Computed values

| Formula | System | Method | Remark | Result |
|---|---|---|---|---|
| amorphous MoO3 with 4.1 OH per nm² (a model of molybdenum's native oxide) | reaction O-H* + SiMe3(NMe2) → O-SiMe3* + HNMe2 (SiMe3(NMe2) = (dimethylamino)trimethylsilane), 1.46 nm² cell | HSE06-D3(BJ)//r2SCAN+rVV10 | r2SCAN+rVV10 missed its lab check on barriers; a lower, reacted state exists; an electron probably moves on adsorption; from a constrained structure, not a true saddle; one patch of a glass that a learned potential made; the adsorbed molecule is an ion | activation barrier (from the adsorbed state) 0.32 eV |
| bare wurtzite ZnO(10-10) surface | C atom (in C6H18HfN3; bonded to 3 H and N; one of 6 alike) of the adsorbed product of the step Hf(NMe2)4 → Hf(NMe2)3* + NMe2*, adsorption density 0.75 nm⁻² | r2SCAN on r2SCAN+rVV10 geometries | the product may have lower forms | Bader charge of C (ground state) 0.41 e; Bader charge of C (with the core hole, counting its charge) -0.75 e; adsorbate's gain of Bader electrons with the core hole (which overstates the charge transfer) 0.21; range of the initial-state C 1s shifts over the like atoms (highest less lowest) 0.74 eV |
| Co–Lu pair (neutral atoms, isolated) | most stable electronic state found | scalar-relativistic r2SCAN | - | energy of the next electron configuration found above the lowest (0.3 Å apart) 0.62 eV; energy of the next electron configuration found above the lowest (0.35 Å apart) 0.76 eV; energy of the next electron configuration found above the lowest (0.45 Å apart) 0.28 eV; energy of the next electron configuration found above the lowest (0.5 Å apart) 0.35 eV; energy of the next electron configuration found above the lowest (0.6 Å apart) 0.15 eV; energy of the next electron configuration found above the lowest (0.7 Å apart) 0.41 eV |
| the reaction CH2C(O)O* + O* → CHC(O)O* + OH* on Ru(10-11) | - | rev-vdW-DF2 | not checked against measurements | reaction energy (each species adsorbed separately) 0.67 eV |